First-principles data

monoclinic HfO2 in P21/c, #14, N substituting for O (N_{O}), O site, CN = 3 (Hf), d_avg = 2.08 Å, M = 1 μB (q = +6), 0 μB (q = +5), metastable at q = +5 / hybrid DFT (HSE06) (remark: it has rearranged away from the named sites; an unsure charge correction; from an extrapolated curve; such values missed their lab check) / Franck–Condon relaxation energy in charge state +6 after a vertical transition from charge state +5: 1.66 eV / mean number of phonons emitted (Huang–Rhys factor) on relaxing in charge state +6 from the charge +5 geometry: 52